Calculated properties

Within GGA-PBEsol, In3Sn2 (Fmmm) (+0.8% biaxial strain in the (001) plane) (remark: doubtful) is found to have an E(ε) − E(0) of 0.553 meV per atom. Within SevenNet-l3i5+D3(BJ) (machine-learned potential), InGaPSb (Pmm2, No. 25) (under biaxial strain of +1.2% in the (100) plane) is found to have an E(ε) − E(0) of 2.201 meV per atom and a ⟨σ_∥⟩ (tension positive) of 1.079 GPa. Ni4SiGe3 (Pm) (+2% uniaxial strain along [010], other dimensions held) was studied in PET-OMAD-S (machine-learned potential), where its E(ε) − E(0) equals 2.953 meV per atom and its tension-positive uniaxial stress equals 3.667 GPa. Within GGA-PBEsol, MgO2 (R-3m, No. 166) (sheared by +1.8% between the [1-100] and [0001] axes) is found to have an E(ε) − E(0) of 0.569 meV per atom and a shearing stress of 1.015 GPa.